Within r²SCAN, orthorhombic Sc₂NiPtGa₄ in Amm2 is found to have a mean imaginary dielectric constant ε₂ due to interband transitions at wavelengths of 800 to 2500 nm of 26.